Computed values

Pd3AuCu4Sn4 intermetallic [I4mm] | LDA (remark: doubtful: it includes the strain energy of another functional's geometry) | energy of mixing from PdCuSn and AuCuSn in the P4/nmm structure: 4.578 meV/atom
PdAu3Cu4Sn4 intermetallic [I4mm] | r2SCAN | energy of mixing from PdCuSn and AuCuSn in the P4/nmm structure: 1.373 meV/atom